First-principles data

4H-silicon carbide (P6_3mc, #186), H interstitial complexed with a C vacancy (H_i–V_C), 4H polytype, charge 0, spin 1/2, on the quasi-cubic site of C, about Cs symmetry, nucleus: C with 4 Si at 1.88 to 1.90 Å, 1.9 Å from the atom with the most spin
functional: HSE06
isotropic ¹³C hyperfine coupling constant: 30.6 MHz
¹³C anisotropic hyperfine parameter b (A∥ = a + 2b): 4.32 MHz
Voronoi atomic spin population ρ: 0.051 electrons
PAW-sphere s spin population of the atom: 0.005 electrons
integrated p spin density inside the atomic PAW sphere: 0.020 electrons